Calculated properties

## elemental silicon, lattice vacancy adjacent to an interstitial oxygen atom, charge +1, spin 1/2, about C2v symmetry, nucleus: Si with 4 Si at 2.36 to 2.37 Å, 5.76 Å from the atom with the most spin, mean of 2 alike
HSE06 results
net spin within the atom's Voronoi cell: 0.004 electrons
net s-electron spin within the atom's projector augmented-wave sphere: 0.001 electrons